crystal	symmetry	system	method	remark	result
Hg2AsCl2	C2/m	neutral Hg vacancy (next to 1 As and 1 Cl), 40-atom cell, from the pure elements	PBEsol	-	formation energy 2.94 eV
ordered Mg0.2Cd0.2Zn0.6Te	Imm2	-	HSE06	-	calculated widest gap near the Fermi level 2.130 eV; calculated gap between filled and empty levels 2.130 eV
Nb1 Ti5 (010)	Amm2	8.2 Å thick	r2SCAN+D3(BJ)-ATM	-	density of states within about 0.2 eV of the Fermi level 1.349 states/eV per atom
Fe1 Mn1 Ti2	Fm-3m	neutral antisite Mn on the Ti sublattice (Mn_Ti), supercell of 32 atoms	optPBE-vdW	-	density of states within about 0.4 eV of the Fermi level 0.845 states/eV per atom; spin polarisation near the Fermi level -26.58 %; net spin moment of the cell 0.697 μB; largest spin moment on one atom 2.244 μB
C1 Hf2 Zn1	R-3m	-	PBEsol	-	lowest optical phonon at the zone centre (negative if imaginary) 115.1 cm⁻¹
Ag1 Al7	P4/mmm	neutral antisite Ag on the Al sublattice (Ag_Al) (site 3 of 4), 32-atom supercell, Al-rich conditions	LDA	doubtful: it includes the strain energy of another functional's geometry	formation energy 0.05 eV
ordered GaTe0.5Se0.5	-	neutral antisite Ga on the Te sublattice (Ga_Te) in a sheet, supercell of 32 atoms	HSE06	-	height between the outermost atoms 5.172 Å; mean outward shift of the defect site's first shell of neighbours 0.086 Å; largest shift of a host atom 0.170 Å
Zn2InPN4	Pmn21	Fe substituting for Zn, 1 in 8	r2SCAN	doubtful	calculated widest gap near the Fermi level 1.223 eV
F8 Zn2 Zr1	C2/m	-	r2SCAN	-	volume 12.7 Å³ per atom
Pt2 Sn1 Sr5	I4/mcm	Ca-for-Sr substitution (Ca_Sr) (3-fold site), 5% Ca doping	HSE06	-	density of states within about 0.4 eV of the Fermi level 0.474 states/eV per atom
ordered Rb0.5Na0.5HgBr3 (11-20)	R-3	3.6 Å thick	PBEsol	doubtful: the cells may differ in a second way, such as a distortion that only some of them made, so their differences needn't come from the stated change	calculated smallest direct gap 2.971 eV
In6NP5	Pmm2	neutral P vacancy (site 3 of 3), 24-atom cell	r2SCAN	-	mean outward shift of the defect site's first shell of neighbours -0.246 Å; largest shift of a host atom 0.308 Å
BaSrAl4O8	Imm2	H substituting for O (site 2 of 3), 3.12% H	r2SCAN	-	lattice constant a 8.360 Å; lattice constant b 9.148 Å; lattice constant c 5.126 Å; mean distance from the doped site to its 2 nearest neighbours 1.785 Å; change in volume per atom 1.309 %
Ag1 Cu9 (010)	C2/m	3.6 Å thick	r2SCAN	-	mean distance to the nearest neighbour 2.445 Å; distance between the film's outermost nuclei 2.430 Å; shortest distance between two atoms 2.416 Å
ordered Mg0.5Zn0.5O (100)	P-4m2	14.6 Å thick	LDA	-	ionization energy 5.84 eV
As4 Ga3 In3 Sb2	Pm	Se-for-As substitution (Se_As) (site 4 of 4), substituted fraction x = 1/8	r2SCAN+SOC	doubtful: it includes the strain energy of another functional's geometry	substitution energy 0.09 eV